Relaxed structures from a DFT study of Mg on In's site next to interstitial F in In2O3 (Ia-3); on the In site with 6 O at a mean 2.18 Å

They can include metastable forms, forms that only their symmetry keeps from distorting, and reference structures, such as a clean host or a free molecule. Many lattices were held, and may come from another functional. Learned potentials proposed many of the starting structures, and made any amorphous part.

A supercell with the defect (1 F, 63 In, 1 Mg and 96 O atoms, charge -1, net moment 1 μB), relaxed in HSE06:
161
Lattice="0 -10.157 -10.157 0 -10.157 10.157 -10.157 0 10.157" pbc="T T T"
In -2.181 -10.172 -7.633
In 0 -7.639 -7.301
O -0.956 -11.584 -6.408
O -1.425 -8.825 -6.039
In -2.536 -12.352 -5.079
In -0.002 -10.157 -5.077
O -1.415 -13.889 -4.109
O -3.673 -8.825 -4.103
O -4.117 -11.588 -3.719
O -0.991 -6.515 -3.741
O -1.35 -11.128 -3.65
In -2.167 -15.244 -2.542
In -2.891 -10.159 -2.536
In -2.212 -5.089 -2.536
In -0.003 -17.799 -2.163
In -5.075 -12.706 -2.168
O -3.673 -14.272 -1.421
O -6.525 -11.14 -1.37
O -1.35 -9.185 -1.426
O -1.019 -3.67 -1.366
O -0.945 -13.8 -1.344
O -4.115 -8.737 -1.344
O -1.418 -16.57 -0.961
O -3.688 -11.497 -0.963
O -1.413 -6.425 -0.97
In -5.005 -15.294 0.009
In -2.532 -13.046 -0.004
In -5.094 -10.14 -0.004
In -2.535 -7.957 0
In -2.514 -2.845 0.002
Mg -0.042 -20.214 0.108
In -7.495 -12.441 0.119
O -1.425 -11.496 0.948
O -3.625 -16.608 0.989
O -6.487 -8.806 0.977
O -3.653 -6.417 0.97
O -1.411 -1.328 0.992
O -8.783 -11.139 1.297
O -0.968 -8.738 1.338
O -4.096 -3.65 1.347
O -0.972 -18.893 1.353
O -1.333 -14.267 1.417
O -4.077 -13.827 1.365
O -5.982 -11.563 1.38
O -3.728 -9.179 1.417
O -6.417 -6.044 1.412
O -1.325 -4.106 1.413
In -5.077 -7.612 2.198
In -2.872 -15.241 2.543
In -7.294 -10.164 2.513
In -2.193 -10.155 2.532
In -2.874 -5.068 2.535
In -5.058 -12.708 2.906
In -0.002 -7.617 2.879
In -5.075 -2.543 2.887
O -1.35 -16.23 3.642
O -8.817 -9.213 3.646
O -4.108 -16.665 3.743
O -6.416 -14.271 3.662
O -9.189 -13.804 3.743
O -0.968 -11.577 3.706
O -3.733 -11.123 3.658
O -6.056 -8.738 3.729
O -4.106 -6.494 3.734
O -1.343 -6.045 3.657
O -6.421 -4.114 3.662
O -3.734 -0.973 3.67
O -3.656 -13.901 4.12
O -6.505 -11.503 4.102
O -1.422 -8.808 4.098
O -8.736 -6.454 4.066
O -3.662 -3.738 4.12
In -0.014 -15.272 5.031
In -2.547 -17.451 5.079
In -10.156 -15.231 5.077
In -5.081 -15.244 5.083
In -7.622 -13.038 5.074
In -2.551 -12.345 5.068
In -5.085 -10.153 5.078
In -0.003 -10.165 5.074
In -7.614 -7.954 5.073
In -2.538 -7.271 5.083
In -5.089 -5.081 5.094
In -7.637 -2.903 5.07
In -5.093 -0.018 5.092
O -6.508 -16.588 6.046
O -1.445 -13.916 6.016
O -3.666 -8.806 6.047
O -8.734 -11.494 6.053
O -6.506 -6.413 6.06
O -6.049 -13.818 6.42
O -4.126 -11.57 6.421
O -1.385 -11.127 6.429
O -9.188 -8.728 6.416
O -0.959 -6.504 6.425
O -8.818 -4.208 6.356
O -6.435 -19.358 6.519
O -3.746 -16.219 6.503
O -8.809 -14.258 6.496
O -6.429 -9.183 6.495
O -3.731 -6.044 6.501
O -6.066 -3.649 6.455
In -0.034 -12.754 7.203
In -5.093 -17.781 7.274
In -10.151 -12.692 7.271
In -5.09 -7.607 7.275
In -7.273 -15.231 7.618
In -7.962 -10.147 7.614
In -2.862 -10.145 7.621
In -7.305 -4.998 7.664
In -5.075 -12.692 7.96
In -10.155 -7.606 7.958
F -8.559 -2.967 8.565
O -8.813 -16.185 8.722
O -3.747 -14.259 8.736
O -6.425 -11.121 8.734
O -1.35 -9.175 8.738
O -8.812 -6.037 8.741
O -6.043 -16.65 8.811
O -9.184 -11.563 8.807
O -4.119 -8.727 8.816
O -6.061 -6.498 8.816
O -8.74 -18.941 9.213
O -6.497 -13.884 9.182
O -3.662 -11.493 9.179
O -8.738 -8.801 9.18
O -6.315 -3.766 9.287
In -7.623 -17.432 10.145
In -10.147 -15.232 10.147
In -7.614 -12.343 10.149
In -10.156 -10.149 10.148
In -10.137 -5.043 10.14
In -5.072 -15.226 10.156
In -5.077 -10.154 10.153
In -2.51 -7.993 10.16
In -7.611 -7.268 10.162
O -8.725 -13.883 11.106
O -6.507 -8.825 11.131
O -8.702 -3.769 11.195
O -9.182 -16.645 11.489
O -6.048 -11.583 11.502
O -9.185 -6.509 11.496
O -8.813 -11.12 11.567
O -3.745 -9.2 11.585
O -6.402 -6.076 11.601
In -10.155 -12.694 12.327
In -10.14 -2.503 12.324
In -5.072 -7.64 12.363
In -7.962 -15.235 12.68
In -7.274 -10.164 12.695
In -7.956 -5.103 12.716
O -9.195 -13.823 13.844
O -8.815 -9.193 13.811
O -6.053 -8.748 13.905
O -6.509 -11.512 14.266
O -8.739 -6.43 14.27
In -7.626 -7.976 15.243
O -8.745 -11.523 16.221
O -9.2 -8.734 16.566
In -8.016 -10.121 17.81
O -9.791 -11.141 18.777
